Simulation summary

At the LAK on r2SCAN geometries level, a Zn atom (bonded to 4 O; 3.95 Å from the defect) at an O vacancy holding one H (charge +1; as H on metal; the missing O was bonded to 2 In, 1 Ga and 1 Zn; nearest metals Zn at 2.1 Å, Ga at 2.2 Å, In at 2.6 Å, In at 2.7 Å and Ga at 3.3 Å) in amorphous InGaZnO4 of low density (4.75 g/cm³) (remark: such values missed their lab check; a learned potential made the glass) shows a quadrupole coupling C_Q of ⁶⁷Zn of 32.5 MHz.